{"formula": "gas-phase addition MoO2(acac)2 + SiH4 → MoH(O)(SiH3O)(acac)2", "case": "acac: acetylacetonate", "xc": "transition-state theory with Eckart tunneling on r²SCAN-D4//ωB97X-D3(BJ)", "remark": "not checked against measurements; may be far slower at low pressure", "log10 of the rate constant in cm³ molecule⁻¹ s⁻¹ (100 °C, high-pressure limit)": -29.5, "log10 of the rate constant in cm³ molecule⁻¹ s⁻¹ (200 °C, high-pressure limit)": -26.2, "log10 of the rate constant in cm³ molecule⁻¹ s⁻¹ (300 °C, high-pressure limit)": -24.0, "log10 of the rate constant in cm³ molecule⁻¹ s⁻¹ (400 °C, high-pressure limit)": -22.5}
{"formula": "the gas-phase protolysis SiH2Cl2 + H2O2 → SiHCl2OOH + H2", "xc": "transition-state theory with Eckart tunneling on ωB97M-V//ωB97X-D3(BJ)", "remark": "this method missed its lab check on rates", "log10 of the rate constant in cm³ molecule⁻¹ s⁻¹ (100 °C, high-pressure limit)": -32.3, "log10 of the rate constant in cm³ molecule⁻¹ s⁻¹ (200 °C, high-pressure limit)": -28.6, "log10 of the rate constant in cm³ molecule⁻¹ s⁻¹ (300 °C, high-pressure limit)": -26.1, "log10 of the rate constant in cm³ molecule⁻¹ s⁻¹ (400 °C, high-pressure limit)": -24.3}
{"formula": "exchange reaction IrCl3(g) + Zn(C2H5)2(g) → Ir(C2H5)Cl2(g) + Zn(C2H5)Cl(g)", "xc": "transition-state theory with Eckart tunneling on PBE0-D3(BJ)//ωB97X-D3(BJ)", "remark": "not checked against measurements; overstated, as the saddle lies below the reactants; strong spin-orbit coupling is left out", "log10 of the rate constant in cm³ molecule⁻¹ s⁻¹ (100 °C, high-pressure limit)": -9.6, "log10 of the rate constant in cm³ molecule⁻¹ s⁻¹ (200 °C, high-pressure limit)": -9.7, "log10 of the rate constant in cm³ molecule⁻¹ s⁻¹ (300 °C, high-pressure limit)": -10.2, "log10 of the rate constant in cm³ molecule⁻¹ s⁻¹ (400 °C, high-pressure limit)": -10.9}
{"formula": "gas-phase reaction Ru(C2H5)Cp(CO)2 + Si(NH2)4 → Ru(NHSi(NH2)3)Cp(CO)2 + C2H6", "case": "second reactant: a molecular model of an amino group; surface modeled: silicon nitride", "xc": "transition-state theory with Eckart tunneling on ωB97M-V//ωB97X-D3(BJ)", "remark": "not checked against measurements; another of the model's groups binds in the highest saddle, which may lie too low", "log10 of the rate constant in cm³ molecule⁻¹ s⁻¹ (100 °C, high-pressure limit)": -39.0, "log10 of the rate constant in cm³ molecule⁻¹ s⁻¹ (200 °C, high-pressure limit)": -34.4, "log10 of the rate constant in cm³ molecule⁻¹ s⁻¹ (300 °C, high-pressure limit)": -31.2, "log10 of the rate constant in cm³ molecule⁻¹ s⁻¹ (400 °C, high-pressure limit)": -29.0}
{"formula": "gas-phase silylation Ir(acac)(CO)2 + SiHCl3 → Ir(SiCl3)(CO)2 + Hacac", "case": "Hacac: acetylacetone (enol), acac: acetylacetonate", "xc": "transition-state theory with Eckart tunneling on PBE0-D3(BJ)//ωB97X-D3(BJ)", "remark": "not checked against measurements", "log10 of the rate constant in cm³ molecule⁻¹ s⁻¹ (100 °C, high-pressure limit)": -25.9, "log10 of the rate constant in cm³ molecule⁻¹ s⁻¹ (200 °C, high-pressure limit)": -23.5, "log10 of the rate constant in cm³ molecule⁻¹ s⁻¹ (300 °C, high-pressure limit)": -22.0, "log10 of the rate constant in cm³ molecule⁻¹ s⁻¹ (400 °C, high-pressure limit)": -20.8}
{"formula": "exchange reaction Ti(CH3)Cl3(g) + SiH2Cl2(g) → TiCl4(g) + SiH2ClCH3(g)", "xc": "transition-state theory with Eckart tunneling on PBE0-D3(BJ)//ωB97X-D3(BJ)", "remark": "not checked against measurements", "log10 of the rate constant in cm³ molecule⁻¹ s⁻¹ (100 °C, high-pressure limit)": -30.0, "log10 of the rate constant in cm³ molecule⁻¹ s⁻¹ (200 °C, high-pressure limit)": -27.1, "log10 of the rate constant in cm³ molecule⁻¹ s⁻¹ (300 °C, high-pressure limit)": -25.1, "log10 of the rate constant in cm³ molecule⁻¹ s⁻¹ (400 °C, high-pressure limit)": -23.7}
{"formula": "exchange reaction MoO2F2(g) + AlH3(g) → MoH(O)2F(g) + AlH2F(g)", "xc": "transition-state theory with Eckart tunneling on PW6B95-D3(BJ)//ωB97X-D3(BJ)", "remark": "not checked against measurements; in ωB97M-V at 300 °C it's limited by collisions, so only an upper bound; overstated, as the saddle lies below the reactants; the pair may be trapped as a complex; a second search found a slower path, over a saddle", "log10 of the rate constant in cm³ molecule⁻¹ s⁻¹ (100 °C, high-pressure limit)": -9.4, "log10 of the rate constant in cm³ molecule⁻¹ s⁻¹ (200 °C, high-pressure limit)": -9.3, "log10 of the rate constant in cm³ molecule⁻¹ s⁻¹ (300 °C, high-pressure limit)": -9.3, "log10 of the rate constant in cm³ molecule⁻¹ s⁻¹ (400 °C, high-pressure limit)": -9.2}
{"formula": "gas-phase formation of Al(CH3)2Cl and CH4 from Al(CH3)3 and HCl by protonolysis", "xc": "transition-state theory with Eckart tunneling on CCSD(T)//ωB97X-D3(BJ)", "remark": "the same calculation in ωB97M-V missed its lab check on rates; overstated, as the saddle lies below the reactants", "log10 of the rate constant in cm³ molecule⁻¹ s⁻¹ (100 °C, high-pressure limit)": -13.8, "log10 of the rate constant in cm³ molecule⁻¹ s⁻¹ (200 °C, high-pressure limit)": -13.6, "log10 of the rate constant in cm³ molecule⁻¹ s⁻¹ (300 °C, high-pressure limit)": -13.4, "log10 of the rate constant in cm³ molecule⁻¹ s⁻¹ (400 °C, high-pressure limit)": -13.2}
{"formula": "the gas-phase ligand exchange SnCl4 + Al(CH3)3 → Sn(CH3)Cl3 + Al(CH3)2Cl", "xc": "transition-state theory with Eckart tunneling on CCSD(T)//ωB97X-D3(BJ)", "remark": "not checked against measurements; overstated, as the saddle lies below the reactants; its basis overbinds saddles with such heavy atoms, so the barrier is probably too low", "log10 of the rate constant in cm³ molecule⁻¹ s⁻¹ (100 °C, high-pressure limit)": -14.7, "log10 of the rate constant in cm³ molecule⁻¹ s⁻¹ (200 °C, high-pressure limit)": -14.7, "log10 of the rate constant in cm³ molecule⁻¹ s⁻¹ (300 °C, high-pressure limit)": -14.6, "log10 of the rate constant in cm³ molecule⁻¹ s⁻¹ (400 °C, high-pressure limit)": -14.5}
{"formula": "exchange reaction Nb(CH3)3Cl2(g) + Si2H6(g) → NbH(CH3)2Cl2(g) + CH3SiH2SiH3(g)", "xc": "transition-state theory with Eckart tunneling on PBE0-D3(BJ)//ωB97X-D3(BJ)", "remark": "not checked against measurements", "log10 of the rate constant in cm³ molecule⁻¹ s⁻¹ (100 °C, high-pressure limit)": -29.9, "log10 of the rate constant in cm³ molecule⁻¹ s⁻¹ (200 °C, high-pressure limit)": -26.9, "log10 of the rate constant in cm³ molecule⁻¹ s⁻¹ (300 °C, high-pressure limit)": -24.9, "log10 of the rate constant in cm³ molecule⁻¹ s⁻¹ (400 °C, high-pressure limit)": -23.4}
{"formula": "the gas-phase protolysis TaCl5 + CH3CH(CH3)OH → Ta(CH3CH(CH3)O)Cl4 + HCl", "xc": "transition-state theory with Eckart tunneling on PW6B95-D3(BJ)//ωB97X-D3(BJ)", "remark": "the same calculation in ωB97M-V missed its lab check on rates; overstated, as the saddle lies below the reactants", "log10 of the rate constant in cm³ molecule⁻¹ s⁻¹ (100 °C, high-pressure limit)": -13.6, "log10 of the rate constant in cm³ molecule⁻¹ s⁻¹ (200 °C, high-pressure limit)": -13.9, "log10 of the rate constant in cm³ molecule⁻¹ s⁻¹ (300 °C, high-pressure limit)": -14.1, "log10 of the rate constant in cm³ molecule⁻¹ s⁻¹ (400 °C, high-pressure limit)": -14.2}
{"formula": "gas-phase reaction MoOF4 + SiH3NHSiH3 → MoO(N(SiH3)2)F3 + HF", "case": "second reactant: a molecular model of an imide bridge; surface modeled: silicon nitride", "xc": "transition-state theory with Eckart tunneling on CCSD(T)//ωB97X-D3(BJ) (ωB97X-V for some structures)", "remark": "not checked against measurements; its basis overbinds saddles with such heavy atoms, so the barrier is probably too low", "log10 of the rate constant in cm³ molecule⁻¹ s⁻¹ (100 °C, high-pressure limit)": -20.1, "log10 of the rate constant in cm³ molecule⁻¹ s⁻¹ (200 °C, high-pressure limit)": -19.1, "log10 of the rate constant in cm³ molecule⁻¹ s⁻¹ (300 °C, high-pressure limit)": -18.4, "log10 of the rate constant in cm³ molecule⁻¹ s⁻¹ (400 °C, high-pressure limit)": -17.9}